Simulation summary

A Nb substitutional on W (Nb(W)) in Se2 Ta1 Te2 W1 (P-6m2, #187) (1 of 4 replaced) was studied in rev-vdW-DF2, where its substitutional energy equals -1.0 eV. Within DFT (LDA), Rb substituting for K in KCl (Pm-3m) (1 in 16) is found to have a substitutional energy of 0.0 eV.